Computed values

DFT (LDA) predicts that W3MoS5Se3 in Cm (remark: doubtful: it includes the strain energy of another functional's geometry) has a heat of formation of -0.89 eV atom⁻¹.
DFT-PBEsol gives Ca2TiMnO6 in P4/mmm (remark: not the ground state) a heat of formation of -2.78 eV atom⁻¹.
DFT-PBE gives HfS in Fm-3m a heat of formation of -1.11 eV atom⁻¹.
DFT (LDA) gives hexagonal GeSnSeTe in P6̄m2, No. 187 a heat of formation of -0.06 eV atom⁻¹.
MACE-MPA-0 (machine-learned potential) predicts that rhombohedral Al₄Ni₃Pt in R3, No. 146 has a heat of formation of -0.73 eV atom⁻¹.
DFT-PBE predicts that Fe5Co4Pd in P4/mmm has a heat of formation of -0.04 eV atom⁻¹.
PBE+D3(BJ) gives monoclinic Sn₃HfSe₈ in P2/m, No. 10 a heat of formation of -0.58 eV atom⁻¹.
rev-vdW-DF2 gives SnSiC2 in P-3m1 a heat of formation of 0.84 eV atom⁻¹.
optB88-vdW predicts that trigonal Zr₂SeTe₃ in P3m1, No. 156 has a heat of formation of -0.92 eV atom⁻¹.
PBE+U gives tetragonal praseodymium orthovanadate in I4₁/amd, No. 141 a heat of formation of -3.17 eV atom⁻¹.
rev-vdW-DF2 gives trigonal In₂NP in P3̄m1, No. 164 a heat of formation of 0.36 eV atom⁻¹.
DFT (r2SCAN) gives K2TaNbO6 in P4/mmm (remark: doubtful: it includes the strain energy of another functional's geometry) a heat of formation of -2.85 eV atom⁻¹.
DFT-PBE gives tetragonal Ga₂YLaS₆ in P4/mmm, No. 123 (remark: doubtful: it includes the strain energy of another functional's geometry) a heat of formation of -0.91 eV atom⁻¹.
DFT-PBE predicts that Ir4GeSi3 in Pm has a heat of formation of -0.58 eV atom⁻¹.
DFT-PBE gives trigonal W₂NbC₂N in P3m1, No. 156 (remark: doubtful: it includes the strain energy of another functional's geometry) a heat of formation of -0.45 eV atom⁻¹.
r2SCAN+D3(BJ)-ATM gives monoclinic GaAlSc₂N₄ in Cm, No. 8 a heat of formation of -1.47 eV atom⁻¹.
DFT (LDA) predicts that orthorhombic SnTa₃S₈ in Imm2, No. 44 has a heat of formation of -1.07 eV atom⁻¹.
DFT-PBE gives trigonal calcium hafnium sulfide in P3m1, No. 156 a heat of formation of -1.63 eV atom⁻¹.
DFT (r2SCAN) gives orthorhombic GeMoO₅ in Pmn2₁, No. 31 (remark: doubtful: it includes the strain energy of another functional's geometry) a heat of formation of -1.75 eV atom⁻¹.
DFT (LDA) predicts that tetragonal SnRuPb₂O₆ in P4/mmm, No. 123 (remark: doubtful: it includes the strain energy of another functional's geometry) has a heat of formation of -1.48 eV atom⁻¹.
DFT (LDA) predicts that orthorhombic SnPbSTe in Pmm2, No. 25 (remark: doubtful: it includes the strain energy of another functional's geometry) has a heat of formation of -0.33 eV atom⁻¹.
DFT (r2SCAN) gives orthorhombic scandium tantalate in Cmmm, No. 65 (remark: doubtful: it includes the strain energy of another functional's geometry) a heat of formation of -3.46 eV atom⁻¹.
DFT-PBE gives tetragonal Mg₃Li₂As₂S in P4/mmm, No. 123 a heat of formation of -0.76 eV atom⁻¹.
DFT (LDA) predicts that trigonal Pt₃WSSe₇ in P3m1, No. 156 has a heat of formation of -0.32 eV atom⁻¹.